Calculated properties

r²SCAN+SOC run on L10 CoNi (space group P4/mmm), started as P4/mmm finished: near-Fermi-level density of states (DOS, window half-width ≈ 0.2 eV) = 0.729 states/eV per atom, largest single-site spin moment (m_max) = 1.926 Bohr magnetons, largest absolute orbital contribution to an atom's magnetic moment = 0.072 Bohr magnetons [observed: CoNi (Fm-3m): ordered moment 1.8 μB (for Co, neutron diffraction)]
DFT-LDA run on Al (space group Im-3m), at 10 GPa finished: near-Fermi-level density of states (DOS, window half-width ≈ 0.2 eV) = 0.387 states/eV per atom, avg. Fermi velocity vF = 15.98 10⁵ m/s